a V_N–Cl pair near the SiO$_2$/GaN heterointerface on the polar faces (1.3 Å into the GaN from interface 1, the Ga face, (0001), of GaN against SiO2) was studied in r2SCAN (remark: one site in one model; the defect moves or rebonds away from this site; not checked against measurements), where its chlorine binding energy (positive when bound, relative to the free atom) for a charge-conserving reaction at q = +1 equals 2.05 eV.
Within r2SCAN, model 2 of an Cl-containing O vacancy near the interface of SiO$_2$ on Si(001) (0.8 Å into the Si from interface 1) (remark: one site in one model; the passivant doesn't stay bonded at the defect; its rebonding leaves an atom further out short of a bond; its depth differs with its charge; not checked against measurements) is found to have a chlorine binding energy (positive when bound, relative to the free atom) for a charge-conserving reaction at q = 0 of 1.80 eV.